Simulation summary

[DFT (r2SCAN)] WTiC2 (No. 166), (10-14) face: WF = 3.78 eV
[r2SCAN+U] MgFe4O5 (C2221): volume per atom = 11.7 Å³ per atom
[DFT (r2SCAN)] Sc5MgSi (Cm) (remark: the magnetic order is undecided): magnetic moment per atom = 0.34 μB/atom
[HSE06+D3] (CH4ON2)2(As4O6) (No. 137): calculated bandgap energy = 5.06 eV
[r2SCAN+rVV10] SnInBSe5 (No. 2): volume per atom = 25.0 Å³ per atom
[DFT (r2SCAN)] Au2CoFe (No. 129): mass density = 14.57 g cm⁻³, E_compound − E_competing phases = 18 meV atom⁻¹, cohesion energy = 4.15 eV/atom, Fermi-level density of states = 0.31 per eV per atom
[DFT (r2SCAN)] Co2Mn3Ge5 (No. 10): volume per atom = 15.1 Å³ per atom
[r2SCAN+U] FeCuYBaO5 (No. 129): largest local moment = 3.68 Bohr magnetons, magnetisation μ_0M = 0.00 T, energy advantage of parallel spin alignment over the best alternative arrangement = -11 meV per magnetic atom
[r2SCAN+rVV10] ScS2 (P2/c): magnetic moment per atom = 0.00 μB/atom
[DFT (r2SCAN)] Ti2ZrC3 (No. 164): shear modulus = 179 GPa, Young's modulus E = 432 GPa
[r2SCAN+rVV10] Sn2CuO3 (No. 6): mass density = 7.22 g cm⁻³, E_compound − E_competing phases = 62 meV atom⁻¹, cohesion energy = 4.67 eV/atom, Fermi-level density of states = 0.09 per eV per atom
[DFT (r2SCAN)] Mo3AlO6 (No. 148) (remark: the magnetic order is undecided): largest local moment = 0.57 Bohr magnetons, magnetisation μ_0M = 0.00 T, modulus of the electron spin polarization P(E_F) = 0.00 %, energy advantage of parallel spin alignment over the best alternative arrangement = -3.8 meV per magnetic atom
[DFT (r2SCAN)] LiAlH4 (Pbcn): formation enthalpy = -0.19 eV/atom [observed: LiAlH4 (P21/c): formation enthalpy = -28.5 kcal/mol (298 K)]
[DFT (r2SCAN)] VCr2MnTe4 (No. 2) (remark: the magnetic order is undecided): magnetic moment per atom = 0.00 μB/atom
[hybrid DFT (HSE06)] Cd2TeSe (No. 122): calculated E_g (direct) = 1.47 eV
[r2SCAN+rVV10] Mn3MoAs3 (No. 12): formation enthalpy = -0.37 eV/atom